First-principles data

[r²SCAN+rVV10] near-interface O vacancy complexed with 2 H atoms at a-HfO2/monolayer MoS2, 1.1 Å from interface 1 on the amorphous HfO2 side (remark: one site in one model; the defect moves or rebonds away from this site; a lower structure may be missing; not checked against measurements): binding energy (positive if bound) relative to 2 separate atoms of interstitial H 5.4 Å into the amorphous HfO2 (Fermi level at the CBM of monolayer MoS2) = -1.12 eV